First-principles data

- AgBSe2, neutral silver on the selenium site (3-fold site) in a sheet, 32 atoms per supercell: PBEsol total magnetic moment per cell 1 Bohr magnetons, largest atomic spin magnetic moment 0.117 Bohr magnetons
- NbMg2Ca3O6 in C2, No. 5: r2SCAN electronic DOS in a window of about ±0.4 eV centered on the Fermi energy 0.395 states/eV per atom
- BiAu2Y2 in P4/mbm, No. 127: PBEsol wavenumber of the lowest-lying optical phonon at the Brillouin zone centre (negative if imaginary) 42.82 1/cm
- Nb2TaN3 in Imm2, No. 44, neutral tantalum-site vacancy, relative to the pure elements, supercell of 24 atoms: PBEsol defect formation enthalpy ΔHf 4.1 eV
- PtHf4S10 in C2/m, No. 12, atomically thin sheet, 2 monolayers: rVV10 hole effective mass (harmonic mean over directions) 0.479 m0
- Co3Ta in I4/mmm, No. 139: HISS electronic DOS in a window of about ±0.4 eV centered on the Fermi energy 0.289 states/eV per atom, spin polarization P close to the Fermi level -8.83 %, largest atomic spin magnetic moment 1.876 Bohr magnetons
- TiTaO4 in P2/c: HSE06 largest atomic spin magnetic moment 0.764 Bohr magnetons
- HfTi3C2N2 in P4mm, (110) surface, 6.5 Å film: HSE06 (remark: doubtful: it includes the strain energy of another functional's geometry) surface energy per unit area 1.4 J/m2
- AlGaIn3AsSb4 in Pm, No. 6: LDA (remark: doubtful: it includes the strain energy of another functional's geometry) mixing energy relative to In4AlAsSb4 and Ga4AlAsSb4 in the R3m structure 14.32 meV per atom
- SnSc3O in Pm-3m, No. 221, neutral oxygen-site vacancy, 35 atoms per supercell: HSEsol electronic DOS in a window of about ±0.4 eV centered on the Fermi energy 0.721 states/eV per atom
- Al2Ga3P4Sb in Cm, No. 8, tin on the aluminum site (next to 4 P), 1 in every 6 substituted: LDA computed max. energy gap near EF 0.737 eV, computed ε(lowest unoccupied) − ε(highest occupied) 0.000 eV
- Zn3Sr in Pmmn, No. 59, (100)-oriented surface, 6.4 Å thick layer: PET-OMAD-S (machine-learned potential) surface energy per unit area 0.6 J/m2